First-principles data

Ti4C2AsSe (P-6m2, hexagonal) | DFT (PBEsol) | mean atomic volume: 13.0 Å3/atom
LiTaIrAl (F-43m, cubic) | DFT (r2SCAN) | hole effective mass m_h* harmonically averaged over directions: 0.299 mₑ
K2CdGeS4 (C2) | DFT (r2SCAN) | heat of formation: -1.03 eV atom⁻¹
Cs2KRbSeS (I2_12_12_1, orthorhombic) | DFT (r2SCAN) | CBM effective mass: 0.35 mₑ
MoSnS2Se2 (P-6m2, hexagonal) | rVV10 (remark: doubtful: it relaxed to a cell whose proportions differ from the given one's by over 8%; without LO-TO splitting) | highest Γ-point phonon frequency: 407 cm⁻¹
AlB2N2P (I-4m2, tetragonal), [110] axis strained uniaxially by +1.5% | hybrid DFT (HSE06) | theoretical min. direct gap: 2.288 eV
TiZr2 (I4/mmm, tetragonal), lattice parameters set to HfZr2 values | hybrid DFT (HSE06) | DOS within ~0.2 eV of E_F: 1.303 states/eV per atom | average Fermi velocity: 2.975 10⁵ m/s
WRuIrCo (Pmmm, orthorhombic) | AM05 | mean atomic volume: 13.1 Å3/atom